DFT results

crystal & symmetry & method & remark & result \\
\hline
LiAg$_3$TiSe$_3$S & R3m & DFT-PBEsol & - & hole mass (harmonic mean over directions) 0.557 m_e; shear modulus (Hill average) 13.54 GPa; Young's modulus (Hill average) 36.09 GPa; highest zone-centre vibration of the computed cell 355.1 cm⁻¹; Poisson's ratio (Hill average) 0.333; longitudinal speed of sound in a polycrystal 3.276 km/s \\
Mg2CdZnO4 & I-42m & DFT-PBEsol & - & hole mass (harmonic mean over directions) 0.693 m_e; shear modulus (Hill average) 35.18 GPa; Young's modulus (Hill average) 96.21 GPa; elastic constant C11 148.5 GPa; elastic constant C12 110.5 GPa \\
CaPb2TeO6 & C2/m & MS-PBEl & - & hole mass (harmonic mean over directions) 1.649 m_e \\
SrSiNb$_2$O$_8$ & C2/m & DFT-r2SCAN & doubtful & hole mass (harmonic mean over directions) 1.616 m_e \\